formula & theory & log₁₀(p/cm⁻³) & acceptor level above the valence band maximum [eV] & log₁₀ of the concentration of compensating charges in cm⁻³ \\
\hline
Ga-doped Ge (10^20 cm⁻³) grown at 650 °C & VASP (PBEsol with hybrid band edges) & 20.00 & 0.00817 & 12.17 \\